Compound  Space group  Case  Method  Remark  Result
monoclinic (P21/c) Hf0.5Zr0.5O2 with Al on 12.5% of cation sites and F on 6.25% of anion sites  -  no applied stress, one SQS realization with cell contents Hf14Zr14Al4O60F4  GGA-PBEsol  -  mean static permittivity (at fixed strain) 18.5; lowest principal static permittivity (at fixed strain) 15.6; middle principal static permittivity (at fixed strain) 19.1; highest principal static permittivity (at fixed strain) 20.7
Si–Ge oxidation by HO2⁻(aq) in SiGe modeled as the Si(GeH3)2F-GeH3 cluster  -  stepwise oxidative pathway, 1 M etchant, 3 added explicit waters  LC-ωPBE-D3(BJ)/SMD//B3LYP-D4  this method missed its lab check  Gibbs energy of the reactant complex relative to the separated reactants (25 °C) 19.2 kJ/mol; Gibbs energy of the intermediate relative to the separated reactants (adduct, 25 °C) -23.0 kJ/mol; Gibbs energy of the second transition state relative to the separated reactants (Ge-O forms, Si-Ge breaks, O-O breaks and H transfer, 25 °C) 23.5 kJ/mol; Gibbs energy of the product complex relative to the separated reactants (25 °C) -447.5 kJ/mol
the reaction Al(CH3CH(CH2)CH3)2F* → Al(CH3CH(CH2)CH3)2* + F* on Al-terminated Al3Ta(110)  -  -  rev-vdW-DF2  this method puts whole depositions too far uphill  reaction energy (each species adsorbed separately) 0.68 eV
Ag adatom on a free-standing InSe monolayer containing a single top-layer Se vacancy  -  adsorbed from above, 63-atom sheet supercell  r2SCAN+rVV10  -  highest filled level relative to the vacuum (on the atom's side) -4.72 eV; lowest empty level relative to the vacuum (on the atom's side) -4.27 eV
β-trisilicon tetranitride  P63/m  Ta_Si, total spin moment of 0 μB in the +1 charge state and 1 μB in the 0 charge state  HSE06  such barriers missed their lab check, and real ones can be far lower  classical capture barrier from the configuration-coordinate curves (electron capture at charge +1) 2.00 eV; Marcus capture barrier (electron capture at charge +1) 1.28 eV; classical capture barrier from the configuration-coordinate curves (hole capture at charge 0) 1.89 eV; Marcus capture barrier (hole capture at charge 0) 1.84 eV
an adlayer of Cp on Si-terminated hexagonal MoSi2(10-11)  -  1.07 nm² cell  rev-vdW-DF2  not checked against measurements  mean formation energy per adsorbate (0.9 per nm², against CH4(g) and H2(g)) 5.37 eV; mean formation energy per adsorbate (1.9 per nm², against CH4(g) and H2(g)) 5.51 eV; mean formation energy per adsorbate (2.8 per nm², against CH4(g) and H2(g)) 5.60 eV; mean formation energy per adsorbate (3.7 per nm², against CH4(g) and H2(g)) 5.65 eV; mean formation energy per adsorbate (5.6 per nm², against CH4(g) and H2(g)) 6.26 eV
reduced-density amorphous InGaZnO4 (ρ = 5.24 g cm⁻³)  -  O atom (bonded to 1 In, 1 Ga and 1 Zn at 1.81 to 2.20 Å), non-defective cell, melt-quench realization 1  HSE06 on r2SCAN geometries  such values missed their lab check; a learned potential made the glass  quadrupole coupling C_Q of ¹⁷O 3.52 MHz
quartz (silicon(IV) oxide)  P3221  Ga_Si-H_i associate, charge +1, spin 1/2, about C1 symmetry, nucleus: Si with 4 O at 1.60 to 1.64 Å, 3.86 Å from the atom with the most spin  PBEsol on HSE06 geometries  HSE06, which gave the structure, may spread the hole too far; the isotropic part lacks core polarization  isotropic ²⁹Si hyperfine coupling a 5.38 MHz; axial ²⁹Si hyperfine coupling b (A∥ = a + 2b) -0.37 MHz
In-Ga-Zn oxide (amorphous, 10:1:1 metal atomic ratio)  -  metal atom (of those within 4 Å) whose 1s level changes most at interstitial H (charge +1)  LAK ΔSCF on r2SCAN geometries  not checked against measurements; a learned potential made the glass; without the cell's charged background, about 0.2 eV higher per unit of positive charge; some sites aren't minima in HSE06; some sites include a lasting rearrangement of the glass  core-level In 3d binding-energy shift (relative to its element's mean in the defect-free film, mean over 10 sites where that is In) 0.19 eV; core-level In 3d binding-energy shift (relative to its element's mean in the defect-free film, lowest of 10 sites where that is In) -0.31 eV; core-level In 3d binding-energy shift (relative to its element's mean in the defect-free film, highest of 10 sites where that is In) 0.59 eV; core-level In 3d binding-energy shift (relative to its element's mean in the defect-free film, mean over the 3 sites where it's bonded to 5 O) 0.33 eV; core-level In 3d binding-energy shift (relative to its element's mean in the defect-free film, mean over the 6 sites where it's bonded to 6 O) 0.11 eV
thermally driven ALD of Rh on Rh(111) with rhodium 2,4-pentanedionate, Rh(C5H7O2)3, followed by HCHO  -  doses: 10 Pa for 2 s then 100 Pa for 10 s, with 5 s purges, acac: acetylacetonate  a mean-field microkinetic model on r2SCAN+rVV10//rev-vdW-DF2 (worse than guessing on published processes)  this model missed its lab check; the model has no sink for the precursor's carbon, so any that stays limits growth; the slab's lower magnetic state isn't used; no growth of Rh, with solid C favoured; that may be false, as this functional puts deposition too far uphill; not yet steady  net Rh growth per cycle (200 °C) 0.00 atoms/nm²
monoclinic HfO2  P21/c  Rh on Hf's site, net spin 2 μB at charge +1 and 1 μB at charge 0  DD-r2SCAN  the spin is unsure; such values missed their lab check  vertical emission energy if radiative (electron capture at charge +1) 4.44 eV; vertical photoionization energy (electron release from charge 0) 6.11 eV
Al2Sc  Fd-3m  ideal stoichiometry  RPBE + transition-state theory with r2SCAN vibrations  the same calculation in r2SCAN missed its lab check on diffusion in compounds; a lower path may exist  Arrhenius activation energy at 300 °C of the net-transport (not tracer) diffusivity of Al 1.88 eV; log10 of the net-transport (not tracer) diffusivity of Al in cm²/s at 100 °C -26.5; log10 of the net-transport (not tracer) diffusivity of Al in cm²/s at 300 °C -17.7; log10 of the net-transport (not tracer) diffusivity of Al in cm²/s at 400 °C -15.2